First-principles data

LiVMo₂Se₆ [P6₃/mcm] by r²SCAN => calculated electronic band gap 1.02 eV
GaN [P6₃mc] by GW (G0W0 from r2SCAN) => calculated electronic band gap 2.21 eV [observed: GaN (hexagonal): band gap = 3.4 eV (298 K, direct, approximate)]
Cs₂RbBi₂NbV₂O₁₂ [C2/c] by PBEsol => formation energy per atom -2.15 eV/atom
Tl₅SrTiVS₈ [P2₁2₁2] by r2SCAN+rVV10 => formation energy per atom -1.03 eV/atom